Calculated properties

## YLuSi₂ [Amm2, No. 38]
HSE results
θD from the mean sound velocity: 404.4 K